Simulation summary

ordered Hf0.5Zr0.5O2(010) surface in P21/m, 5.4 Å film; HSE06@PBE; calculated minimum vertical band gap: 4.999 eV
marcasite-type FeSe2(010) surface in Pnnm, 14.5 Å film; DFT (PBEsol) (remark: doubtful: the gap is so narrow that the bands may be crossed or inverted); calculated minimum vertical band gap: 0.182 eV
Si2Ge2H, atomically thin sheet, with Br for the outermost H; DFT (PBE); calculated minimum vertical band gap: 0.605 eV
ZnSiO3 in C2/m; DFT (r2SCAN); calculated minimum vertical band gap: 3.500 eV
Hg2MgS2Se in I-4m2, (100) surface, 6.3 Å film; DFT (PBEsol); calculated minimum vertical band gap: 1.081 eV
Li4GeSiS6 in Cm, (010) surface, 11.8 Å film; DFT (PBEsol); calculated minimum vertical band gap: 2.464 eV
antifluorite Li2O(111) surface, 7.9 Å film; HSE06@PBE; calculated minimum vertical band gap: 4.291 eV
orthorhombic CaH2(010) surface, 3.6 Å film; DFT (r2SCAN); calculated minimum vertical band gap: 4.213 eV